r2SCAN+rVV10//rev-vdW-DF2 predicts that adsorbed MoCl4 on Mo(111) (remark: the same calculation in rev-vdW-DF2 missed its lab check on binding energies; some starts fell apart, so it may be short-lived) has a harmonic free energy of adsorption at 10 Pa and 200 °C of -4.40 eV, a harmonic free energy of adsorption at 10 Pa and 300 °C of -4.12 eV and a harmonic free energy of adsorption at 10 Pa and 400 °C of -3.83 eV.